{"compound": "ZnAlB4", "space_group": "P6/mmm", "method": "DFT-HSE06", "calculated bandgap energy [eV]": 0.00}
{"compound": "NaSrAlF6", "space_group": "P312", "method": "DFT-PBEsol", "remark": "doubtful: two programs disagree under PBEsol", "calculated bandgap energy [eV]": 6.92}